Calculations on HfMnZn (Ama2) (with the lattice vectors of TaMnZn) with RPBE yield a density of states within about 0.4 eV of the Fermi level of 0.921 states/eV per atom.

Calculations on NbSi3C2Ge2 (P3m1) (under 6 GPa) with DFT (LDA) yield a density of states within about 0.4 eV of the Fermi level of 0.364 states/eV per atom.

With TPSS, we obtain for V3Ti3Al2C4 (P3m1) (shear strain of +0.75% between the [0001] and [1-100] directions) a density of states within about 0.4 eV of the Fermi level of 0.437 states/eV per atom.

Calculations on TiCoSi (Pnma) with DFT-PBE yield a density of states within about 0.4 eV of the Fermi level of 0.765 states/eV per atom.

With DFT (LDA), we obtain for MnFe2Co4Ni5 (Pmmm) (+3.6% uniaxial strain along [001]) a density of states within about 0.4 eV of the Fermi level of 1.216 states/eV per atom, a spin polarisation near the Fermi level of -12.21 % and a largest spin moment on one atom of 2.606 μB.

With DFT-PBE, we obtain for ordered PtGe0.5Si0.5 (Pm) (under 2 GPa) a density of states within about 0.4 eV of the Fermi level of 0.254 states/eV per atom.

With DFT-r2SCAN, we obtain for Co3NiSi8 (Pmmm) (remark: doubtful: the average over energy may be far from the value at the Fermi level itself, and can even change the other way) a density of states within about 0.4 eV of the Fermi level of 0.247 states/eV per atom.

Calculations on MgZn2-type ScFe2 (spin-polarized, FM) with DFT (LDA) yield a density of states within about 0.4 eV of the Fermi level of 1.013 states/eV per atom, a spin polarisation near the Fermi level of 0.84 % and a largest spin moment on one atom of 1.356 μB.

With TPSS, we obtain for Ti2NbN3 (Pmmn) a density of states within about 0.4 eV of the Fermi level of 0.438 states/eV per atom.

With DFT-PBEsol, we obtain for CoZn2O3 (Cmc21) (spin polarization neglected) a density of states within about 0.4 eV of the Fermi level of 0.491 states/eV per atom.

Calculations on SnMoS4 (Imma) (under 1.5 GPa) with WC yield a density of states within about 0.4 eV of the Fermi level of 0.487 states/eV per atom.

With DFT (LDA), we obtain for Co3Ni2Si10 (R-3m) ((11-20) plane strained biaxially by -4.5%, remaining dimensions unchanged) a density of states within about 0.4 eV of the Fermi level of 0.186 states/eV per atom, an energy relative to the unstrained cell of 81.96 meV/atom and a mean in-plane stress, positive in tension of -26.22 GPa.